Calculated properties

Crystal	Space group	Theory	Remark	Formation enthalpy [eV per atom]
Ag2SbF8	C2/m, No. 12	PBEsol+D3(BJ)	doubtful: it includes the strain energy of another functional's geometry	-1.67